According to DFT (r2SCAN), Ta4NiSi [#97] has a field gradient Vzz (Ta) of -13.0 ×10²¹ V/m², a field gradient's asymmetry (Ta) of 0.07, a quadrupole coupling size (Ta) of 996 MHz, a highest NQR line (Ta) of 213 MHz, a field gradient Vzz (Ni) of 3.41 ×10²¹ V/m² and a field gradient's asymmetry (Ni) of 0.00.

At the DFT (r2SCAN) level, Rh4Pd5Ge4 [#87] shows a field gradient Vzz (Rh) of 2.02 ×10²¹ V/m², a field gradient's asymmetry (Rh) of 0.22, a field gradient Vzz (Ge) of 7.76 ×10²¹ V/m², a field gradient's asymmetry (Ge) of 0.32, a quadrupole coupling size (Ge) of 36.8 MHz and a highest NQR line (Ge) of 6.07 MHz.

At the DFT (r2SCAN) level, BaPtCuAl5 [#44] shows a field gradient Vzz (Ba) of 11.0 ×10²¹ V/m², a field gradient's asymmetry (Ba) of 0.25, a quadrupole coupling size (Ba) of 62.7 MHz and a highest NQR line (Ba) of 31.7 MHz.

At the r²SCAN+rVV10 level, Cs3TlTe4 [#71] shows a field gradient Vzz (Tl) of 33.0 ×10²¹ V/m², a field gradient's asymmetry (Tl) of 0.06, a field gradient Vzz (Te) of 78.5 ×10²¹ V/m² and a field gradient's asymmetry (Te) of 0.11.

At the DFT (r2SCAN) level, Zr4Ga2CN [#164] shows a field gradient Vzz (N) of -0.36 ×10²¹ V/m², a field gradient's asymmetry (N) of 0.00, a quadrupole coupling size (N) of 0.177 MHz and a highest NQR line (N) of 0.133 MHz.

According to r²SCAN+rVV10, Ba2Sn2Sb2As [C2/m] has a field gradient Vzz (Sb) of -21.4 ×10²¹ V/m², a field gradient's asymmetry (Sb) of 0.35, a quadrupole coupling size (Sb) of 281 MHz, a highest NQR line (Sb) of 82.4 MHz, a field gradient Vzz (As) of 26.4 ×10²¹ V/m² and a field gradient's asymmetry (As) of 0.14.

At the DFT (r2SCAN) level, Mg2Au2Sn [P4/mbm] shows a field gradient Vzz (Mg) of 1.61 ×10²¹ V/m², a field gradient's asymmetry (Mg) of 0.38, a quadrupole coupling size (Mg) of 7.75 MHz and a highest NQR line (Mg) of 2.26 MHz.

According to DFT (r2SCAN), BaPtRhO6 [#149] has a field gradient Vzz (Ba) of -12.4 ×10²¹ V/m², a field gradient's asymmetry (Ba) of 0.00, a quadrupole coupling size (Ba) of 70.6 MHz, a highest NQR line (Ba) of 35.3 MHz, a field gradient Vzz (Rh) of 3.86 ×10²¹ V/m² and a field gradient's asymmetry (Rh) of 0.00.